Simulation summary

HfZrSi$_{2}$ (Pmn2$_{1}$) by PW91 (remark: doubtful: it includes the strain energy of another functional's geometry) -> formation energy per atom -0.9 eV/atom
Ba2PtAuAs2 (P-6m2) by SevenNet-0 (machine-learned potential) -> formation energy per atom -1.0 eV/atom
HfNb$_{2}$Mo$_{3}$N$_{6}$ (P$\bar{6}$2m) by r2SCAN+SOC (remark: doubtful: it includes the strain energy of another functional's geometry) -> formation energy per atom -0.9 eV/atom
HfGeSiN$_{4}$ (I2$_{1}$2$_{1}$2$_{1}$) by MACE-MPA-0 (machine-learned potential) (remark: doubtful: it relaxed to a cell whose proportions differ from the given one's by over 8%) -> formation energy per atom -0.8 eV/atom
NbTe$_{4}$ (P4/mcc) by PBEsol -> formation energy per atom -0.3 eV/atom
Ti$_{2}$SnSiO$_{8}$ (I$\bar{4}$m2) by r2SCAN -> formation energy per atom -2.6 eV/atom
Sn2Si3Ge11 (Pm) by LDA -> formation energy per atom 0.1 eV/atom
CdHgS$_{2}$ (R3m) by PBEsol (remark: doubtful: it includes the strain energy of another functional's geometry) -> formation energy per atom -0.4 eV/atom
WMoSeSTe$_{2}$, 2D sheet by PBE -> formation energy per atom -0.4 eV/atom
VTaC2 (P4/mmm) by PBEsol (remark: doubtful: it includes the strain energy of another functional's geometry) -> formation energy per atom -0.5 eV/atom
CoNiSi$_{2}$ (Pmc2$_{1}$) by PBE -> formation energy per atom -0.5 eV/atom
TaSnS$_{3}$Se (Pm), 2D sheet, 1-layer slab by r2SCAN+rVV10 (remark: doubtful: it includes the strain energy of another functional's geometry) -> formation energy per atom -0.7 eV/atom
In2TeSe, sheet by PBE (remark: doubtful: it includes the strain energy of another functional's geometry) -> formation energy per atom -0.4 eV/atom
Si$_{2}$CGe (P3m1) by PBEsol -> formation energy per atom 0.3 eV/atom
AlGaTeSe (P3m1) by PBE+D4 -> formation energy per atom -0.5 eV/atom
PdNiSi$_{2}$ (P2$_{1}$/m) by r2SCAN (remark: doubtful: it includes the strain energy of another functional's geometry) -> formation energy per atom -0.5 eV/atom
Mo2WS3Se3, sheet by PET-OMat-S+D3(BJ) (machine-learned potential) -> formation energy per atom -0.7 eV/atom
ScNbS$_{4}$ (P2/m) by PBEsol (remark: doubtful: it includes the strain energy of another functional's geometry) -> formation energy per atom -1.3 eV/atom
Ca$_{4}$SbAsSe (P3m1) by PBEsol -> formation energy per atom -1.2 eV/atom
Al$_{3}$InP$_{2}$AsSb (Pmm2) by PBEsol -> formation energy per atom -0.3 eV/atom
ScZnAlO$_{4}$ (R3m) by PBEsol -> formation energy per atom -2.8 eV/atom
HfZrTaVTe$_{8}$ (P2/m) by LDA (remark: doubtful: it includes the strain energy of another functional's geometry) -> formation energy per atom -0.5 eV/atom
MgCdZn$_{2}$S$_{4}$ (Cm) by PBEsol -> formation energy per atom -0.9 eV/atom
HfZrN (Cmmm) by PBEsol -> formation energy per atom -1.4 eV/atom
Mg$_{3}$TeO$_{6}$ (R$\bar{3}$) by MACE-MPA-0+D3(BJ) (machine-learned potential) -> formation energy per atom -2.4 eV/atom
Na4MoWO8 (F-43m) by PBEsol -> formation energy per atom -2.1 eV/atom
ScGa$_{2}$PO$_{7}$ (Cm) by SevenNet-0 (machine-learned potential) -> formation energy per atom -2.4 eV/atom
Rb$_{2}$TeSe$_{4}$ (C2/m) by PBEsol -> formation energy per atom -0.6 eV/atom
Pd$_{2}$GeSi (Pmn2$_{1}$) by PBEsol -> formation energy per atom -0.6 eV/atom
NbSn$_{3}$S$_{8}$ (P$\bar{3}$m1) by PBE+D3(BJ) -> formation energy per atom -0.6 eV/atom
AlGa$_{7}$As$_{4}$Sb$_{4}$ (P3m1) by PET-MAD-S 1.6 (machine-learned potential) -> formation energy per atom -0.3 eV/atom
h-TiAl$_{2}$ by PBEsol -> formation energy per atom -0.4 eV/atom